Formula & Symmetry & System & Method & Result \\
\hline
Pt5La & P6/mmm & - & r2SCAN+SOC & near-Fermi-level density of states (DOS, window half-width ≈ 0.4 eV) 0.618 states/eV per atom \\
Ti3NbSi4 & Pmmm & - & revPBE & near-Fermi-level density of states (DOS, window half-width ≈ 0.4 eV) 0.621 states/eV per atom \\
TiWS2Te2 & P-6m2 & - & PBE+D3(BJ) & near-Fermi-level density of states (DOS, window half-width ≈ 0.4 eV) 0.516 states/eV per atom; spin polarization P close to the Fermi level 8.26 %; largest local magnetic moment (spin contribution) 0.204 μ_B \\
Si2GeSn & P-6m2 & Sb dopant on a Sn site, substituted fraction x = 1/8 & PBEsol & near-Fermi-level density of states (DOS, window half-width ≈ 0.4 eV) 0.167 states/eV per atom \\
Al2CoRh & P4/mmm & Zn dopant on a Co site, 25% Zn substitution & PW91 & near-Fermi-level density of states (DOS, window half-width ≈ 0.4 eV) 0.430 states/eV per atom; spin polarization P close to the Fermi level 6.43 %; net μ_spin per cell 1.366 μ_B; largest local magnetic moment (spin contribution) 0.484 μ_B \\
CoFe7 & Im-3m & - & TPSS & near-Fermi-level density of states (DOS, window half-width ≈ 0.4 eV) 0.757 states/eV per atom; spin polarization P close to the Fermi level 21.63 %; largest local magnetic moment (spin contribution) 2.376 μ_B \\
Zr4CN3 & P4/mmm & ε_biaxial = +2.4%, strain plane (001) & r²SCAN & near-Fermi-level density of states (DOS, window half-width ≈ 0.4 eV) 0.309 states/eV per atom \\
Co9WNbTa & R3m & - & r²SCAN & near-Fermi-level density of states (DOS, window half-width ≈ 0.4 eV) 0.828 states/eV per atom \\
In4AlN2Sb3 & Cm & Se substituting for Sb (next to 4 In), 1 in 9 & PBE & near-Fermi-level density of states (DOS, window half-width ≈ 0.4 eV) 0.222 states/eV per atom \\
Co3Rh2Ir & P1 & - & PBEsol & near-Fermi-level density of states (DOS, window half-width ≈ 0.4 eV) 1.325 states/eV per atom; spin polarization P close to the Fermi level 0.76 %; largest local magnetic moment (spin contribution) 1.675 μ_B \\
SrCo2As2 & I4/mmm & neutral As vacancy, 25-atom cell & r²SCAN & near-Fermi-level density of states (DOS, window half-width ≈ 0.4 eV) 0.621 states/eV per atom; spin polarization P close to the Fermi level 2.48 %; net μ_spin per cell 9.344 μ_B; largest local magnetic moment (spin contribution) 1.454 μ_B \\
Zr2Hf3N5 & Immm & - & rSCAN & near-Fermi-level density of states (DOS, window half-width ≈ 0.4 eV) 0.296 states/eV per atom \\
HgIn & R-3m & neutral O interstitial, 32-atom cell & LDA & near-Fermi-level density of states (DOS, window half-width ≈ 0.4 eV) 0.396 states/eV per atom \\
Mo2W3Ta & Cm & - & r2SCAN+rVV10 & near-Fermi-level density of states (DOS, window half-width ≈ 0.4 eV) 0.402 states/eV per atom \\
Al10Ni3Rh2 & P4/mmm & - & PBE & near-Fermi-level density of states (DOS, window half-width ≈ 0.4 eV) 0.427 states/eV per atom \\
Al2CuIr & Cmme & In dopant on an Al site (12-fold site), biaxially strained by +1.2% in the ordered crystal's own (010) plane, 1 out of 16 & PBE & near-Fermi-level density of states (DOS, window half-width ≈ 0.4 eV) 0.089 states/eV per atom \\